| compound | space group | system | theory | remark | result |
|---|---|---|---|---|---|
| ScGaAl2N4 | P3m1 | -0.5% [0001] uniaxial strain | mBEEF | - | energy relative to the unstrained cell 0.287 meV/atom; uniaxial stress, positive in tension -1.258 GPa |
| Al4NAs3 | Amm2 | +1% (001) biaxial strain | SevenNet-l3i5 (machine-learned potential) | - | energy relative to the unstrained cell 0.868 meV/atom; mean in-plane stress, positive in tension 0.706 GPa |
| Mg5Se2Te3 | I-4m2 | -1.6% [001] uniaxial strain | SevenNet-0 (machine-learned potential) | - | energy relative to the unstrained cell 0.648 meV/atom; uniaxial stress, positive in tension -0.403 GPa |
| antiferrodistortive strontium titanium trioxide | - | -1% [100] uniaxial strain | PET-MAD-S 1.6 (machine-learned potential) | - | energy relative to the unstrained cell 0.994 meV/atom; uniaxial stress, positive in tension -2.692 GPa |
| TaNi6Sn | P4/mmm | -1% (110) biaxial strain | PET-OMat-S (machine-learned potential) | - | energy relative to the unstrained cell 2.615 meV/atom; mean in-plane stress, positive in tension -3.335 GPa |
| MgAl2Se4 | I-42m | under biaxial strain of +3% in the (001) plane, other dimensions fixed | PBEsol | - | energy relative to the unstrained cell 13.46 meV/atom; mean in-plane stress, positive in tension 2.712 GPa |
| Y2CN2O2 | P63/mmc | +2.25% [0001] uniaxial strain | r2SCAN | - | energy relative to the unstrained cell 4.185 meV/atom; uniaxial stress, positive in tension 4.288 GPa |
| In3Ga2P2Sb3 | R3m | +0.5% uniaxial strain along [0001] | PBEsol | - | energy relative to the unstrained cell 0.204 meV/atom; uniaxial stress, positive in tension 0.456 GPa |
| palladinite (palladous oxide) | - | +2% [001] uniaxial strain | LAK | - | energy relative to the unstrained cell 2.862 meV/atom; uniaxial stress, positive in tension 3.557 GPa |
| Hf2ZrTiO8 | Cmm2 | -1.2% biaxial strain in the (001) plane | CHGNet 0.3.0 (machine-learned potential) | - | energy relative to the unstrained cell 3.717 meV/atom; mean in-plane stress, positive in tension -4.002 GPa |
| Sn3ZnO4 | Amm2 | -3% (001) biaxial strain | rVV10 | - | energy relative to the unstrained cell 16.80 meV/atom; mean in-plane stress, positive in tension -5.092 GPa |
| CsZn4P3 | P4/mmm | +2.4% [001] uniaxial strain | WC | - | energy relative to the unstrained cell 1.689 meV/atom; uniaxial stress, positive in tension 1.193 GPa |
| rutile germanium(IV) oxide | - | sheared by +4.5% between the [001] and [100] axes | rigid-ion Morse (force field) | - | energy relative to the unstrained cell 10.04 meV/atom; shear stress 7.590 GPa |
| RbScGeCl6 | P312 | -1.5% (10-10) biaxial strain | GAM | - | energy relative to the unstrained cell 1.246 meV/atom; mean in-plane stress, positive in tension -0.266 GPa |
| Be2Cd2ZnHgS6 | Cm | sheared by +1.5% between the [100] and [010] axes | r2SCAN | - | energy relative to the unstrained cell 0.247 meV/atom; shear stress 0.257 GPa |
| Mg4CuGa | I422 | -3% biaxial strain in the (100) plane | r2SCAN | doubtful | energy relative to the unstrained cell 6.352 meV/atom |